Calculated properties

Calculations on zirconium triselenide [P21/m] with optB86b-vdW yield an energy of formation of -1.1 eV per atom.

With r²SCAN+rVV10, we obtain for MgCdSn2P4 [I-4] an energy of formation of -0.3 eV per atom.

Calculations on Rb4PbSnGe2 [I-4] with r²SCAN+rVV10 yield an energy of formation of -0.3 eV per atom.

Calculations on KLaHf2Au4Ga4 [P-6m2] with r²SCAN+rVV10 yield an energy of formation of -0.6 eV per atom.